First-principles data

When Zn substituting for Na (site 1 of 2) in Na2SrSnCl6 (R3) (1 in 8) is calculated with r2SCAN, the ΔE_sub is 3.88 eV. When an antimony-for-silicon substitution in langasite-type Ba₃Ga₃Si₂NbO₁₄ (1 in 4) is calculated with BLYP (remark: doubtful: it includes the strain energy of another functional's geometry), the ΔE_sub is 6.65 eV. When a palladium-for-manganese substitution in MnGa₄ (No. 166) (1 in 6) is calculated with MACE-MPA-0 (machine-learned potential), the ΔE_sub is 0.43 eV. When a palladium-for-platinum substitution (next to 8 Ni and 4 Pt) in Pt₃Ni₅ (No. 65) (1 in 12) is calculated with r2SCAN, the ΔE_sub is 0.26 eV. We ran r²SCAN+rVV10 on a bismuth-for-silicon substitution (site 1 of 2) in SiSe₂ (No. 14) (1 in 8) (remark: doubtful: it includes the strain energy of another functional's geometry) and found that its ΔE_sub is 1.64 eV. We ran HSE06 on a sulfur-for-oxygen substitution (site 1 of 2) in BaO₂ (No. 64) (1 in 16) (remark: doubtful: it includes the strain energy of another functional's geometry) and found that its ΔE_sub is 0.49 eV. When Ti substituting for Cu in L10 AuCu (P4/mmm) (1 in 16) is calculated with PET-MAD-S 1.6 (machine-learned potential), the ΔE_sub is -0.63 eV. We ran r²SCAN+D3(BJ)-ATM on a germanium-for-phosphorus substitution (3-fold site) in Ca₃Cu₂Zn₂P₄ (No. 164) (1 in 12) and found that its ΔE_sub is 1.54 eV. We ran HSE06 on a nitrogen-for-oxygen substitution in NaBa₃BiO₆ (No. 167) (1 in 24) and found that its ΔE_sub is 5.11 eV. We ran PBEsol on an indium-for-yttrium substitution in Y₃BiO₆ (No. 148) (1 in 12) and found that its ΔE_sub is 5.37 eV. When an indium-for-palladium substitution in BaLa₂PdO₅ (No. 127) (1 in 4) is calculated with SCAN+rVV10 (remark: doubtful: it includes the strain energy of another functional's geometry), the ΔE_sub is 1.24 eV. We ran LDA on a bismuth-for-lead substitution (next to 5 S and 1 Se) in ordered PbS₀.₇₅Se₀.₂₅ (No. 65) (1 in 16) (remark: doubtful: it includes the strain energy of another functional's geometry) and found that its ΔE_sub is 0.73 eV. We ran r²SCAN+SOC on a hafnium-for-zirconium substitution in MgSc₂Zr (No. 123) (1 in 8) (remark: doubtful: it includes the strain energy of another functional's geometry) and found that its ΔE_sub is 0.06 eV. When a chlorine-for-selenium substitution in a sheet of PtTa₂S₄Se₂ (1 in 10) is calculated with r2SCAN, the ΔE_sub is -0.28 eV. We ran PET-MAD-S 1.6 (machine-learned potential) on a sulfur-for-selenium substitution (site 1 of 3) in Sn₅TeSe₅ (No. 2) (1 in 15) and found that its ΔE_sub is 0.00 eV. We ran PET-OMat-S (machine-learned potential) on Li substituting for Cu in Ca4Cu (Cc) (1 in 6) and found that its ΔE_sub is 0.32 eV. When a phosphorus-for-selenium substitution (site 2 of 4) in Cd₅Hg₃S₄Se₄ (No. 160) (1 in 12) is calculated with LDA (remark: doubtful: it includes the strain energy of another functional's geometry), the ΔE_sub is 1.26 eV. We ran HSE06 on Cd substituting for Mg in Sr4Mg3 (Cmmm) (1 in 12) and found that its ΔE_sub is -0.31 eV. We ran PBEsol on Zn substituting for Ag (next to 5 Ag and 7 Au) in Au7Ag5 (C2/m) (1 in 15) and found that its ΔE_sub is -0.33 eV. When a gold-for-rhodium substitution in V₆RhGa (No. 200) (1 in 4) is calculated with optB88-vdW (remark: doubtful: it includes the strain energy of another functional's geometry), the ΔE_sub is 1.11 eV. We ran PET-OMat-S+D3(BJ) (machine-learned potential) on a phosphorus-for-selenium substitution (site 2 of 2) in Ca₂MgSe₃ (No. 71) (1 in 15) and found that its ΔE_sub is 2.46 eV. When As substituting for Sb (site 5 of 6) in Ga5AlSb6 (Pm) (1 in 12) is calculated with r2SCAN, the ΔE_sub is -0.21 eV. We ran r2SCAN on Sn substituting for Fe (12-fold site) in Fe5Al8 (I-43m) (1 in 10) and found that its ΔE_sub is 2.57 eV. We ran r²SCAN+SOC on Zn substituting for In (site 1 of 5) in Ba2AgIn7 (C222) (1 in 21) (remark: doubtful: it includes the strain energy of another functional's geometry) and found that its ΔE_sub is 0.32 eV.